DFT results

In(101) on LiGaO2(010) (β-NaFeO2 structure)
functional: r2SCAN+rVV10
spacing: 2.30 Å